HSE06-D3(BJ)//r2SCAN+rVV10 predicts that the etch step (*Si)(*SiH)SiBr2 → the surface without it + SiBr2(g) (SiBr2 leaving; once the site has reacted with 1 HBr) on H-terminated Si(110) (one H per surface Si atom) (1.25 nm² cell) (remark: its k-points omit Γ, so the gap may be too wide) has a calculated Eg of the thin slab before reaction, surface states included of 2.43 eV, an E_HOMO (slab, before reaction, vs. vacuum) of -5.83 eV, an E_LUMO − E_vac of the slab before reaction of -3.40 eV, a calculated electronic band gap of the thin slab model at the end of the step, including surface states, with any evolved gas removed of 2.29 eV, a slab HOMO energy vs. vacuum after reaction, with any gas-phase product removed of -5.56 eV and an E_LUMO − E_vac of the slab (after the step, any gaseous product desorbed) of -3.27 eV.

HSE06-D3(BJ)//r2SCAN+rVV10 gives the reaction O-H* + O-Pd(acac)* → (O)2Pd* + Hacac (later ligand exchange; following O-H* + Pd(acac)2 → O-Pd(acac)* + Hacac; the grafted Pd is bonded to one O and one OH of the surface) on a-SiO2 surface with an areal OH density of 4.1 × 10¹⁴ cm⁻² (1.45 nm² cell) (remark: may be largely strain; one patch of a glass that a learned potential made) a calculated gap between the highest occupied and lowest unoccupied levels of the reacted thin slab (surface states included, any gaseous product removed) of 2.80 eV, an energy of the slab's highest occupied state with respect to vacuum after reaction and desorption of any gaseous byproduct of -8.00 eV and an E_LUMO of the reacted slab vs. vacuum (any gas-phase product removed) of -5.20 eV.